Crystal; Space group; System; Method; Metalens zone efficiency at 2000 nm [%]
double perovskite LiO6ReSr2; I4/m; gap: own, wavelength: 2000, pitch: 900, height: 1000; Meep, on r²SCAN+rVV10; 50.8